With Kwant, on bands from HSE06 with spin-orbit coupling, we obtain for Zn2Ga2O5 (R3m) (remark: or less) a peak forward tunneling current density of -6 log₁₀ of A/cm² and a J_tunnel at 0.3 V reverse bias of -6 log₁₀ of A/cm².